SevenNet-0 (machine-learned potential) predicts that NbAl in Fd$\bar{3}$m, no. 227 (remark: without LO-TO splitting) has a highest zone-center phonon frequency of 235 cm-1.
PBEsol gives Ti3VC2Sb2 in P3m1 (remark: without LO-TO splitting) a highest zone-center phonon frequency of 640 cm-1.
r2SCAN gives CsHgInCl$_{6}$ in P312, no. 149 (remark: without LO-TO splitting) a highest zone-center phonon frequency of 266 cm-1.
MACE-MPA-0 (machine-learned potential) gives TiFeCoSi in F$\bar{4}$3m, no. 216 (remark: without LO-TO splitting) a highest zone-center phonon frequency of 346 cm-1.
vdW-DF2 gives BeHg$_{4}$Se$_{5}$ in I$\bar{4}$, no. 82 (+2% (001) biaxial strain) (remark: without LO-TO splitting) a highest zone-center phonon frequency of 361 cm-1.
PBEsol predicts that Zr$_{2}$TaRu$_{6}$In$_{3}$ in Cmmm, no. 65 (remark: without LO-TO splitting) has a highest zone-center phonon frequency of 236 cm-1.
PBEsol predicts that BeZn$_{3}$Te$_{4}$ in P$\bar{4}$m2, no. 115 (-1.2% (100) biaxial strain) (remark: without LO-TO splitting) has a highest zone-center phonon frequency of 464 cm-1.
r2SCAN gives L12 MnPt$_{3}$ in Pm$\bar{3}$m, no. 221 (+0.8% (110) biaxial strain) (remark: without LO-TO splitting) a highest zone-center phonon frequency of 207 cm-1.
PBEsol predicts that CoPd$_{5}$ in P$\bar{6}$2m, no. 189 (remark: without LO-TO splitting) has a highest zone-center phonon frequency of 233 cm-1.
HISS predicts that Zr$_{2}$AgGa in P4/mmm, no. 123 (remark: without LO-TO splitting) has a highest zone-center phonon frequency of 218 cm-1.
LDA predicts that Co$_{3}$TlAl$_{2}$ in P4/mmm, no. 123 (remark: without LO-TO splitting) has a highest zone-center phonon frequency of 402 cm-1.
r2SCAN gives MoP$_{2}$ in Cmc2$_{1}$, no. 36 (remark: without LO-TO splitting) a highest zone-center phonon frequency of 536 cm-1.
rVV10 predicts that ZrS$_{3}$ in P2$_{1}$/m, no. 11 ([100] axis strained by +2%, remaining dimensions unchanged) (remark: without LO-TO splitting) has a highest zone-center phonon frequency of 498 cm-1. Experiment gives unstrained ZrS3 (ZrSe3 type, P21/m) a highest zone-centre phonon of 530 cm⁻¹ (Ag mode, S-S pair stretch, Raman).
PET-MAD-S 1.6 (machine-learned potential) predicts that Sn$_{2}$PbSi$_{5}$ in P$\bar{4}$2m, no. 111 (uniaxial strain ∥ [001]: -2.25%) (remark: without LO-TO splitting) has a highest zone-center phonon frequency of 428 cm-1.
rVV10 gives Ge$_{2}$S$_{3}$Te in P3m1, no. 156 (remark: without LO-TO splitting) a highest zone-center phonon frequency of 358 cm-1.
HISS gives Ba2CdGa2O6 in C2/m (remark: without LO-TO splitting) a highest zone-center phonon frequency of 787 cm-1.